orthorhombic Hf$_{3}$MoN$_{2}$ (space group No. 44) was studied in DFT (LDA), where its DOS within ~0.2 eV of E$_{F}$ equals 0.518 states/eV per atom.
Within DFT (r2SCAN), CaF2-type cobalt disilicide (-0.5% isotropic strain within the (111) plane) is found to have a DOS within ~0.2 eV of E$_{F}$ of 0.319 states/eV per atom, a Fermi velocity averaged over the Fermi surface of 7.932 10⁵ m/s, a strain energy E$_{s}$ of 0.737 meV per atom and a mean in-plane stress σ$_{∥}$ (positive = tensile) of -1.839 GPa.
Within DFT-PBE, rhombohedral NiCu$_{2}$Al (space group No. 166) is found to have a DOS within ~0.2 eV of E$_{F}$ of 0.632 states/eV per atom, a Fermi velocity averaged over the Fermi surface of 4.194 10⁵ m/s, an isotropically averaged Drude plasma energy of 5.580 eV, an ω$_{p}$ (basal plane) of 6.019 eV, a c-axis unscreened plasma energy of 4.578 eV and a directionally averaged resistivity–mean free path product of 8.376 10⁻¹⁶ Ω m².
Fe5Ni3 (space group C2) (-4.5% uniaxial strain along [010]) was studied in DFT-PBEsol, where its DOS within ~0.2 eV of E$_{F}$ equals 0.954 states/eV per atom, its degree of spin polarisation around E$_{F}$ equals -35.52 %, its max. atomic spin moment m$_{s}$ equals 2.528 μB, its strain energy E$_{s}$ equals 11.24 meV per atom and its applied uniaxial stress (σ > 0 for tension) equals -6.632 GPa.